First-principles data

- Sr2Sn2Se3S [Cm]: HSE cell volume per atom 29 Å3/atom
- Y-Au-Zn compound Y3AuZn2 [P4/mmm]: r²SCAN cell volume per atom 23 Å3/atom